| Formula | Space group | Case | Method | Remark | Result |
|---|---|---|---|---|---|
| O_i defect in amorphous Ga-Zn oxide, cation ratio Ga:Zn = 2:1 | - | site forming a peroxide in charge state 0, one O bonded to Ga (1.90 Å) and two Zn (2.15 and 2.31 Å), the other to two Zn (2.01 and 2.04 Å) | HISS | a learned potential made the glass; not checked against measurements, and a related check on crystals missed; a single hole may be bound too weakly; one site in one model | effective correlation energy U -0.22 eV |
| TiN | Fm-3m | (110)[1-10] shear loading, all other σij = 0 | r2SCAN | - | elastic strain energy per atom at a shear strain of 1.4% 1.4 meV/atom; elastic strain energy per atom at a shear strain of 3.5% 8.9 meV/atom; elastic strain energy per atom at a shear strain of 7% 34.4 meV/atom; elastic strain energy per atom at a shear strain of 10.5% 75.0 meV/atom |